{"formula": "C12H16AgClN4O6", "sg": "P-421c", "xc": "r2SCAN+rVV10 shifted to the HSE06 gap", "index of refraction at 589 nm for light polarized perpendicular to the c-axis": 1.58, "index of refraction along c at a wavelength of 589 nm": 1.65}
{"formula": "BrCdS₂Sb", "sg": "C2/m", "xc": "r2SCAN shifted to the HSE06 gap", "principal refractive index at 589 nm (axis inclined 33° to c)": 2.67, "refractive index at 589 nm in a direction 35° from the a axis": 3.09, "refractive index along the b axis at 589 nm": 3.21}
{"formula": "C₁₁H₁₆O₆", "sg": "P2₁", "xc": "r2SCAN+rVV10 shifted to the HSE06 gap", "refractive index at 589 nm in a direction 22° from the a axis": 1.54, "principal refractive index at 589 nm (axis inclined 28° to c)": 1.57, "refractive index along the b axis at 589 nm": 1.64}
{"formula": "OPaS₂Tl", "sg": "P4/mmm", "xc": "r2SCAN shifted to the HSE06 gap+SOC", "index of refraction at 589 nm for light polarized perpendicular to the c-axis": 3.40, "index of refraction along c at a wavelength of 589 nm": 2.66}
{"formula": "Na2BeSnAs2", "sg": "P3m1", "xc": "r2SCAN shifted to the HSE06 gap", "index of refraction at 589 nm for light polarized perpendicular to the c-axis": 4.16, "index of refraction along c at a wavelength of 589 nm": 3.38}
{"formula": "K2PbCl4F2", "sg": "C2/m", "xc": "r2SCAN+rVV10 shifted to the HSE06 gap", "589 nm index of refraction with vibration direction approximately normal to (100)": 1.66, "principal refractive index at 589 nm (axis inclined 8° to c)": 1.83, "refractive index along the b axis at 589 nm": 1.84}
{"formula": "Cs2NbOF5", "sg": "I4mm", "xc": "r2SCAN shifted to the HSE06 gap", "index of refraction at 589 nm for light polarized perpendicular to the c-axis": 1.52, "index of refraction along c at a wavelength of 589 nm": 1.61}
{"formula": "Ba2RhF8", "sg": "C2/m", "xc": "r2SCAN shifted to the HSE06 gap", "refractive index along the b axis at 589 nm": 1.56, "principal refractive index at 589 nm (axis inclined 45° to c)": 1.59, "refractive index at 589 nm in a direction 25° from the a axis": 1.66}